{"compound": "Ga₄NbO₈", "space_group": "C2/m", "method": "PBEsol", "atomic volume [A^3/atom]": 12}
{"compound": "Ba3FeSn2O9", "space_group": "P-3m1", "system": "-1.6% uniaxial strain along [11-20]", "method": "PET-OMat-S (machine-learned potential)", "atomic volume [A^3/atom]": 14}